First-principles data

glassy InGaZnO₄, Ga atom (bonded to 4 O; to 5 O without the defect; 2.75 Å from the defect) at interstitial H (charge +1; as a hydroxyl; nearest metals Zn at 2.2 Å, Ga at 2.4 Å, In at 2.7 Å, Ga at 2.8 Å and In at 2.9 Å) by HSE06 on r2SCAN geometries (remark: such values missed their lab check; a learned potential made the glass) -> quadrupole coupling C_Q of ⁷¹Ga -22.4 MHz